DFT results

Pt₁₂Ga₃Sb in P4/mmm, (001) facet by r2SCAN → surface energy σ 1.3 J m⁻²
Pb₂TiO₄ in P4₂/mbc, (110) facet by r2SCAN → surface energy σ 0.4 J m⁻²